First-principles data

Crystal; Space group; System; Functional; Remark; Result
O at the (11-21)[1-100] symmetric tilt grain boundary of hcp Ru; -; one solute per 0.84 nm² of GB, occupying the most loosely packed Ru site; r²SCAN; "this method missed its lab check; the solute relaxes over 1 Å off that site"; segregation energy from an interstitial site in bulk Ru (negative if bound) -0.58 eV
amorphous Si3N4 with 4.3 NH2 and 4.3 NH per 100 Å² of surface; -; "reaction [CH3O3S]* + Ru(EtCp)2 → EtCp* + [CH3O3S]Ru(EtCp) (Ru(EtCp)2 = bis(ethylcyclopentadienyl)ruthenium) at a full inhibitor layer of methanesulfonic acid (bound by MeSO3H + NH2* → CH3SO3* + NH3; 3.4 per nm²), less one molecule per cell,, cell footprint 1.16 nm²"; r2SCAN+rVV10; "not checked against measurements; from a constrained structure, not a true saddle; its edge-sharing tetrahedra may be unusually reactive; one patch of a glass that a learned potential made; the slab has a lower form"; "transition-state energy (relative to the separated reactants) 4.51 eV; activation barrier (from the adsorbed state) 5.39 eV"
CoSi2; Fm-3m; Zr on Si's site; r²SCAN; -; "relaxation volume (192-site supercell) 13.0 Å³; distance from the defect atom to the nearest Co atom 2.41 Å; Bader charge of the Zr defect atom 1.52 e"
WSi2; I4/mmm; free-standing 0.82 nm diameter [110] nanowire, 18 atoms per repeat, as W6Si12; RPBE on rescaled r2SCAN geometries; "not checked against measurements; partly reconstructed from the ideal cut"; "excess energy over the bulk crystal (0 K) 0.770 eV/atom; excess energy per nominal surface area (0 K) 1.85 J/m²"
gas-phase reaction AsCl2(NHtBu) → AsCl2 + NHtBu; -; -; PBE0-D3(BJ); -; "As-N distance to the leaving ligand in the reactant 1.800 Å; total Wiberg-Mayer bond order to the leaving ligand 1.03; relaxed force constant of the bond that breaks 348 N/m; Bader charge on the leaving ligand in the reactant -0.40 e; electronic dissociation energy to unrelaxed fragments 289 kJ/mol"
bare W(110); -; "reaction Hf(OiPr)4 → Hf(OiPr)3* + OiPr* (Hf(OiPr)4 = tetraisopropoxohafnium) at a full inhibitor layer of aniline (bound by aniline → C6H6N* + ½ H2; 2.0 per nm²), less one molecule per cell,, 1.48 nm² cell"; r2SCAN+rVV10; an unconfirmed saddle; "reacting Hf-O distance at the transition state 3.86 Å; reacting Hf-W distance at the transition state 3.59 Å; reacting O-W distance at the transition state 2.02 Å"
a free-standing (-101) film of 4 cation layers cut from monoclinic (P21/c) HfO2; -; bare; r2SCAN+rVV10; "this method missed its lab check; the film left that phase as it relaxed, and what it became depends on the search"; "change from the bulk in the spacing between cation layers 1 and 2 (counted from the surface, mean of both faces) -9.8 %; change from the bulk in the spacing between cation layers 2 and 3 (counted from the surface, mean of both faces) -16.3 %"
T-phase (P42/nmc) ZrO2 (101) film with 6 layers of metal ions and vacuum on both sides; -; indexed on a 3.6 × 3.6 × 5.2 Å cell, 1×2 cell, bare, doped with 2 Y for Zr and 1 O vacancy per 91 Å² cell, dopants in the second cation layer; r2SCAN+rVV10; this method missed its lab check; segregation energy from the film's middle (negative if favorable) -0.605 eV per Y